{"formula": "orthorhombic RbKAsOF₅", "sg": "Imm2", "xc": "DFT (LDA)", "excess enthalpy over a mechanical mixture of I4mm Rb₂AsOF₅ and I4mm K₂AsOF₅ [meV per atom]": 4.978}